1. perovskite SrTiO3 supercell of 8 formula units with 2 Ti replaced by Ta and 1 Sr removed, lowest-energy configuration found, zero stress, space group P2, pseudocubic axes a ≤ b ≤ c, single-domain response at 0 K and constant strain: r2SCAN+rVV10 with PBEsol's Born charges and ε∞ (remark: this method missed its lab check; the cell is polar, so this may be a frozen ferroelectric's response; omits the quantum motion that keeps real SrTiO3 non-polar) smallest principal static dielectric constant εs,min 58.2, middle eigenvalue of the static dielectric tensor 245, maximum principal static relative permittivity 317
2. CoSi (P213, no. 198), (301) face, outer planes as cut: Co/Co/Co/Co at depths of 0.0/0.2/0.3/0.5 Å: optB88-vdW//rev-vdW-DF2 (remark: not checked against measurements) workfunction 4.65 eV [lab value: CoSi (P213): work function 4.87 eV (polycrystal)]
3. hydroxylated hexagonal La2O3(0001), with 10.0 OH per nm², butanethiol adsorbed, 1.20 nm² cell: optB88-vdW//r2SCAN+rVV10 (remark: not checked against measurements; includes a rearrangement of the surface; the slab has a lower form; the surface has many forms, and lower ones may exist) energy of molecular adsorption, with negative values meaning bound -0.86 eV
4. gaseous BH2Me, name: methylborane: ωB97M-V//ωB97X-D3(BJ) ΔE for cation relaxation from the neutral equilibrium structure -0.95 eV